{"formula": "KNF5", "sg": "P-1", "xc": "DFT (r2SCAN)", "remark": "the magnetic order is undecided", "net spin moment [Bohr magnetons per atom]": 0.14}
{"formula": "(011)-oriented ZnNa2GeO4 surface", "sg": "Pc", "xc": "r2SCAN+rVV10", "remark": "may be polar", "specific surface energy [J m⁻²]": 0.90}
{"formula": "Ti7RuV16O32", "sg": "I-42m", "xc": "r2SCAN+U", "mass density [g/cm3]": 4.72, "energy relative to competing phases [meV/atom]": 84, "DOS at the Fermi level [per eV per atom]": 0.21}
{"formula": "Sr2Ca2Al15", "sg": "R-3m", "case": "(01-12) surface", "xc": "DFT (r2SCAN)", "vacuum work function [eV]": 3.41}